First-principles data

Stillinger-Weber (force field) gives zinc-blende CdTe (F-43m) (+1.6% uniaxial strain along [001]) an energy relative to the unstrained cell of 0.885 meV/atom and a uniaxial stress, positive in tension of 0.519 GPa.